Al2SeS (R3m), Pb atom occupying an Al lattice site (next to 1 Al and 3 Se), 1 in every 14 substituted by LDA (remark: doubtful: it includes the strain energy of another functional's geometry) → substitutional energy 2.12 eV
Ag2F (P-3m1), O atom occupying a F lattice site, 1 in every 9 substituted by WC (remark: doubtful: it includes the strain energy of another functional's geometry) → substitutional energy 1.92 eV
3R-WS2, Cl atom occupying a S lattice site (site 1 of 2), 1 in every 32 substituted by rev-vdW-DF2 (remark: doubtful: it includes the strain energy of another functional's geometry) → substitutional energy 1.66 eV
Al2O3 (R-3), Si atom occupying an Al lattice site (site 2 of 3), 1 in every 16 substituted by GGA-PBEsol (remark: doubtful: it includes the strain energy of another functional's geometry) → substitutional energy 5.00 eV
GeSi5 (P-1), P atom occupying a Ge lattice site, 1 in every 4 substituted by LDA (remark: doubtful: it includes the strain energy of another functional's geometry) → substitutional energy 0.06 eV
Th3B2C3 (P2/m), O atom occupying a B lattice site, 1 in every 8 substituted by GGA-PBEsol → substitutional energy -1.96 eV
Hf2TiCN2 (P3m1), Si atom occupying a C lattice site, 1 in every 4 substituted by optB88-vdW (remark: doubtful: it includes the strain energy of another functional's geometry) → substitutional energy 3.88 eV
BeZn3S4 (P3m1), P atom occupying a S lattice site (site 2 of 4), 1 in every 16 substituted by GGA-PBEsol → substitutional energy 2.71 eV
SrGaAl2As (P3m1), Cd substituting for Ga, 1 in 6 by SCAN (remark: doubtful: it includes the strain energy of another functional's geometry) → substitutional energy 1.08 eV
Ta5AuS (F-43m), P atom occupying a S lattice site, 1 in every 4 substituted by optB88-vdW (remark: doubtful: it includes the strain energy of another functional's geometry) → substitutional energy 0.35 eV
sudburyite (PdSb), Bi atom occupying a Sb lattice site, 1 in every 16 substituted by GGA-PBEsol → substitutional energy 0.28 eV
KAgGeF6 (F-43m), Sb atom occupying a Ge lattice site, 1 in every 4 substituted by r²SCAN (remark: doubtful: it includes the strain energy of another functional's geometry) → substitutional energy 2.03 eV
MgCdSSe (P3m1), Sb substituting for Mg, 1 in 9 by SevenNet-0 (machine-learned potential) → substitutional energy 2.69 eV
CuAl3 (P4/mmm), Cd atom occupying an Al lattice site (next to 12 Al), 1 in every 24 substituted by LDA (remark: doubtful: it includes the strain energy of another functional's geometry) → substitutional energy 0.69 eV
trigonal BaSi2, Sr atom occupying a Ba lattice site, 1 in every 9 substituted by LDA (remark: doubtful: it includes the strain energy of another functional's geometry) → substitutional energy 0.14 eV
IrRh2Sn (I4/mmm), Ag atom occupying an Ir lattice site, 1 in every 8 substituted by GGA-PBE (remark: doubtful: it includes the strain energy of another functional's geometry) → substitutional energy -0.50 eV